an O vacancy with added 2 F near the interface of amorphous HfO2 on amorphous SiO2 (model 2), 1.0 Å into the amorphous HfO2 from interface 1 by HISS (remark: one site in one model; a lower structure may be missing; not checked against measurements) -> passivation reaction energy referenced to F2 molecules, with the Fermi level at mid-gap of amorphous HfO2 (negative = exothermic) -8.81 eV, passivation reaction energy using 2 HF as the source and giving off H2 (negative for exothermic), with EF at mid-gap of amorphous HfO2 -2.73 eV
cubic Y2O3, O self-interstitial, total magnetic moment 1 μB for q = -1 and 0 μB for q = -2 by HISS (remark: one charge is never the lowest (negative U)) -> mass-weighted structural difference ΔQ = (Σ mi ΔR_i²)^½ between charge states -1 and -2 3.22 amu^½ Å, maximum atomic displacement between charge states -1 and -2 0.16 Å